Calculated properties

Task: estimate the r2SCAN result for hexagonal AuGaTi in #194.
Answer: maximum atomic magnetic moment μ$_{max}$ 0.93 Bohr magnetons, saturation magnetisation μ_0M_s 0.00 T, magnitude of the spin polarisation of the Fermi-level density of states 0.0 % and ferromagnetic stabilization energy relative to the lowest competing magnetic order -21 meV per magnetic atom

Task: estimate the r2SCAN result for rhombohedral Cr$_{3}$Mg$_{2}$ScSe$_{8}$ in #166.
Answer: maximum atomic magnetic moment μ$_{max}$ 2.95 Bohr magnetons, saturation magnetisation μ_0M_s 0.00 T and ferromagnetic stabilization energy relative to the lowest competing magnetic order -2 meV per magnetic atom